DFT results

Calculations on tetragonal SnMgS2 (P4mm) with rSCAN yield a calculated direct gap E_g,dir of 1.513 eV.
With GGA-PBEsol, we obtain for trigonal Li2CeAs2 (P-3m1) a calculated direct gap E_g,dir of 0.669 eV.
With optB88-vdW, we obtain for monoclinic MgZnV2F10 (C2) a calculated band-gap energy of 0.18 eV.
With PET-MAD-S 1.6 (machine-learned potential), we obtain for tetragonal La2SbF2Cl (P4mm) (remark: doubtful: the cell is unstable against strain in DFT) an isotropic shear modulus μ (Hill approximation) of 18.35 GPa, a modulus of elasticity (Hill average) of 50.76 GPa, an elastic stiffness coefficient c11 of 110.2 GPa, an elastic stiffness coefficient c12 of 41.24 GPa, an elastic stiffness coefficient c13 of 64.47 GPa and an elastic stiffness coefficient c33 of 89.23 GPa.